DFT results

crystal & method & activation barrier from the adsorbed reactant [eV] & energy of the transition state relative to the gas-phase reactant [eV] \\
\hline
H-transfer step from adsorbed (CH3)2NNH2 to the Ir(111) surface, (CH3)2NNH2* → CH3N(CH2)NH2* + H* & RPBE//rev-vdW-DF2 & 0.68 & 0.22 \\